Calculated properties

We ran MACE-MPA-0 (machine-learned potential) on Mo6RhNi (Pm-3) and found that its vL (polycrystal) is 6.211 km s⁻¹, its transverse sound velocity vt of the polycrystalline aggregate is 2.902 km s⁻¹ and its Debye temperature derived from elastic moduli is 394.5 K.
We ran GGA-PBEsol on NiAl7 (#225) and found that its vL (polycrystal) is 7.173 km s⁻¹, its transverse sound velocity vt of the polycrystalline aggregate is 4.024 km s⁻¹ and its Debye temperature derived from elastic moduli is 541.4 K.
When ZnCdO4 (#14) is calculated with PBEsol+D3(BJ), the vL (polycrystal) is 6.030 km s⁻¹, the transverse sound velocity vt of the polycrystalline aggregate is 2.884 km s⁻¹ and the Debye temperature derived from elastic moduli is 438.1 K.
We ran GGA-PBEsol on In8SnPb (#12) and found that its vL (polycrystal) is 2.644 km s⁻¹, its transverse sound velocity vt of the polycrystalline aggregate is 0.970 km s⁻¹ and its Debye temperature derived from elastic moduli is 110.4 K.
When In3Al2P4As (#44) is calculated with GGA-PBEsol, the vL (polycrystal) is 5.347 km s⁻¹, the transverse sound velocity vt of the polycrystalline aggregate is 2.920 km s⁻¹ and the Debye temperature derived from elastic moduli is 337.3 K.
We ran PET-OMAD-S (machine-learned potential) on elpasolite Cs2KAlF6 (Fm-3m) and found that its vL (polycrystal) is 3.921 km s⁻¹, its transverse sound velocity vt of the polycrystalline aggregate is 2.160 km s⁻¹ and its Debye temperature derived from elastic moduli is 277.5 K.
When Mg2SnGeO6 (#146) is calculated with GGA-PBEsol, the vL (polycrystal) is 7.209 km s⁻¹, the transverse sound velocity vt of the polycrystalline aggregate is 4.045 km s⁻¹ and the Debye temperature derived from elastic moduli is 611.4 K.
We ran GGA-PBEsol on ZrTi5AgIn (#25) and found that its vL (polycrystal) is 5.509 km s⁻¹, its transverse sound velocity vt of the polycrystalline aggregate is 3.008 km s⁻¹ and its Debye temperature derived from elastic moduli is 384.6 K.
When Rb2SBr6 (#225) is calculated with PET-OMat-S (machine-learned potential), the vL (polycrystal) is 2.252 km s⁻¹, the transverse sound velocity vt of the polycrystalline aggregate is 1.252 km s⁻¹ and the Debye temperature derived from elastic moduli is 127.8 K.
When HfFe5 (F-43m) is calculated with PET-OMat-S (machine-learned potential), the vL (polycrystal) is 5.066 km s⁻¹, the transverse sound velocity vt of the polycrystalline aggregate is 2.650 km s⁻¹ and the Debye temperature derived from elastic moduli is 376.2 K.
We ran GGA-PBEsol on Ag3Tl3Te4Se2 (#12) and found that its vL (polycrystal) is 3.038 km s⁻¹, its transverse sound velocity vt of the polycrystalline aggregate is 1.493 km s⁻¹ and its Debye temperature derived from elastic moduli is 169.3 K.
We ran GGA-PBEsol on La3Zn2Si (#65) and found that its vL (polycrystal) is 3.692 km s⁻¹, its transverse sound velocity vt of the polycrystalline aggregate is 1.887 km s⁻¹ and its Debye temperature derived from elastic moduli is 215.8 K.
When YLu3Co4 (Cm) is calculated with GGA-PBEsol, the vL (polycrystal) is 3.756 km s⁻¹, the transverse sound velocity vt of the polycrystalline aggregate is 1.967 km s⁻¹ and the Debye temperature derived from elastic moduli is 249.3 K.
We ran HSE06 hybrid DFT on SnZrI4Cl2 (P-1) and found that its vL (polycrystal) is 2.257 km s⁻¹, its transverse sound velocity vt of the polycrystalline aggregate is 1.357 km s⁻¹ and its Debye temperature derived from elastic moduli is 132.0 K.
When Ca4Zn3HgAs4 (#1) is calculated with GGA-PBEsol, the vL (polycrystal) is 4.131 km s⁻¹, the transverse sound velocity vt of the polycrystalline aggregate is 2.213 km s⁻¹ and the Debye temperature derived from elastic moduli is 259.5 K.
We ran GGA-PBEsol on Sc2Cu2GeSn (#156) and found that its vL (polycrystal) is 5.423 km s⁻¹, its transverse sound velocity vt of the polycrystalline aggregate is 3.191 km s⁻¹ and its Debye temperature derived from elastic moduli is 407.6 K.